Calculated properties

* clean (111) surface of copper in comparison with amorphous HfO₂ bearing 6.7 OH per square nanometer, initial uptake of methoxo(methyl)bis(methylcyclopentadienyl)hafnium after the inhibitor (dimethylamino)trimethylsilane (100 Pa; a full layer wherever it stays), precursor at 10 Pa: transition-state theory on rev-vdW-DF2//r²SCAN+rVV10 (no better than guessing on published processes) (remark: this method missed its lab check on sticking probabilities; first steps on ideal surfaces, not a film's selectivity; one patch of a glass that a learned potential made; the limits are for a further step that takes 1 s or no time; this approach missed its lab check on selectivity; uptake on Cu(111) may be too high; uptake on HfO2 is rough) log10 uptake-rate ratio, Cu(111) over HfO₂, at 150 °C (lower bound) 16.9, log10 uptake-rate ratio, Cu(111) over HfO₂, at 250 °C (lower bound) 13.8, upper end of the range of log10(rate on Cu(111) / rate on HfO₂) for uptake at 150 °C 25.1, upper end of the range of log10(rate on Cu(111) / rate on HfO₂) for uptake at 250 °C 20.5